Calculated properties

Calculations on the S_O–In_Hf center in monoclinic HfO2 (O site (3 × Hf, 2.04–2.14 Å), q = -1) with r2SCAN meta-GGA yield a Bader atomic charge at a single Hf site (distance to defect centre: 3.1 Å) of 2.63 e, a Bader atomic charge at a single O site (distance to defect centre: 3.2 Å) of -1.33 e, a Bader atomic charge at a single Hf site (distance to defect centre: 3.3 Å) of 2.55 e, a Bader atomic charge at a single O site (distance to defect centre: 3.4 Å) of -1.35 e, a 2-atom average of the O net atomic charge (Bader) at 3.5 Å from the defect center of -1.35 e and a 2-atom average of the O net atomic charge (Bader) at 3.8 Å from the defect center of -1.30 e.